Simulation summary

1. isolated W adatom on Cl-terminated Si(100)-(2×1) (one Cl per dimer atom): r²SCAN+rVV10 (remark: the adatom is metastable, as it's lower once it enters or rearranges the surface; it lies within the top layers, so is no ordinary adatom) shortest interatomic distance to Si at the equilibrium adsorption site (lowest in energy) 2.35 angstrom, Δz from the clean surface's topmost atom, at the most stable binding site -1.97 angstrom, absolute Hirshfeld spin moment of the adatom at its most stable site 0.00 μB
2. F/NiSi(010) (single adatom, clean surface, Pnma setting with b shortest): r²SCAN+rVV10 (remark: probably depends on the cell's size; the thin slab distorts; the surface is metastable, as it has a lower form) shortest distance to an Si atom at the transition state of the lowest-barrier hop 1.86 angstrom, adatom height at the transition state of the easiest hop, relative to the clean surface's outermost atom 1.19 angstrom, Bader charge at the saddle point of the lowest-barrier hop -0.91 e, magnitude of the adatom's Hirshfeld spin moment at the transition state of the lowest-barrier hop 0.00 μB